## GaN (gallium nitride), vacancy–S defect pair (VGa–SN), charge +1, C3v symmetry, local vibrational mode: the only one, 2-fold degenerate, in a phonon gap
PBEsol at r²SCAN's lattice results
remark: its lab check passed, but had no case like this; the ground state's spin is unsure
harmonic frequency: 332 cm^-1